Calculated properties

At the DFT (r2SCAN) level, As₂Ga₃Sb (space group Imm2, No. 44) shows an a-axis length of 4.118 Å, a b of 12.35 Å, a unit-cell parameter c of 5.820 Å, a density of 5.396 g/cm^3, a mean NN distance of 2.484 Å and a mean separation ⟨d⟩ between gallium and its 4 closest neighbors of 2.523 Å.
At the DFT (r2SCAN) level, an Al_Ni center in B20 nickel monosilicide (space group P2₁3, No. 198) (with 25% aluminum) shows an a-axis length of 4.678 Å, a ⟨d⟩ from the doped site to its 7 NNs of 2.520 Å and a relative change in volume per atom of 11.35 %.
According to DFT-PBEsol, AlGaHgTe₄ (space group C2, No. 5) has an a-axis length of 8.629 Å, a b of 11.84 Å, a unit-cell parameter c of 6.105 Å, a density of 6.075 g/cm^3, a mean NN distance of 2.661 Å and a mean separation ⟨d⟩ between mercury and its 4 closest neighbors of 2.816 Å.
According to DFT-PBEsol, a 2D sheet of molybdenum diselenide (MoSe₂) has an a-axis length of 3.267 Å and a thickness between the outermost atoms of 3.329 Å.
According to DFT (r2SCAN), Al₅InN₆ (space group P31m, No. 157) has an a-axis length of 5.498 Å and a unit-cell parameter c of 5.101 Å.
According to DFT-PBEsol, NbO₅Ta (space group Pm, No. 6) has an a-axis length of 3.841 Å, a b of 3.855 Å and a unit-cell parameter c of 6.773 Å.
According to DFT-PBE, a sheet of SnSe2 (under +0.5% of biaxial strain in its plane) has an a-axis length of 3.888 Å and a thickness between the outermost atoms of 3.172 Å.
At the DFT-PBE level, Mn substituting for Ni (next to 3 Ag, 1 Cu, 6 Ni and 4 Sn) in Ni4AgCuSn2 (space group R-3m) (6.25% Mn) shows an a-axis length of 4.312 Å, a unit-cell parameter c of 21.34 Å, a ⟨d⟩ from the doped site to its 14 NNs of 2.857 Å and a relative change in volume per atom of 1.085 %.
At the DFT-PBEsol level, Mn5Si3-type Si₃Y₅ shows an a-axis length of 8.372 Å and a unit-cell parameter c of 6.282 Å. In the lab, Si3Y5 (P63/mcm) shows a = 8.42 Å.
At the DFT-PBEsol level, CoNiPd (space group P3̄m1, No. 164) shows an a-axis length of 2.586 Å and a unit-cell parameter c of 12.42 Å.
According to PBE+D3(BJ), a Re_Mo center (site 1 of 2) in Mo₃S₈Ta (space group P6̄m2, No. 187) (site fraction 1/9) has an a-axis length of 3.188 Å, a unit-cell parameter c of 23.91 Å, a ⟨d⟩ from the doped site to its 6 NNs of 2.388 Å and a relative change in volume per atom of -0.786 %.
At the DFT-PBE level, Ge substituting for C (next to 3 C and 1 Si) in SiC7 (space group P-43m) (1 in 28) shows an a-axis length of 3.883 Å, a ⟨d⟩ from the doped site to its 4 NNs of 1.945 Å and a relative change in volume per atom of 5.830 %.
At the DFT-PBE level, GaN₄Sc₂Y (space group I4̄m2, No. 119) shows an a-axis length of 4.613 Å, a unit-cell parameter c of 9.095 Å, a density of 5.227 g/cm^3, a mean NN distance of 2.244 Å and a mean separation ⟨d⟩ between yttrium and its 6 closest neighbors of 2.322 Å.
At the DFT-PBE level, ZnSiO3 (space group R32) shows an a-axis length of 4.971 Å and a unit-cell parameter c of 12.90 Å.
According to DFT-PBEsol, a Ba_Cs center in CsMn₂P₂ (space group I4/mmm, No. 139) (site fraction 1/5) has an a-axis length of 3.736 Å, a unit-cell parameter c of 14.04 Å, a ⟨d⟩ from the doped site to its 20 NNs of 3.733 Å and a relative change in volume per atom of -3.761 %.
At the DFT (r2SCAN) level, a Sb_P center in antifluorite diiridium phosphide (site fraction 1/8) shows an a-axis length of 5.621 Å, a ⟨d⟩ from the doped site to its 8 NNs of 2.556 Å and a relative change in volume per atom of 3.502 %.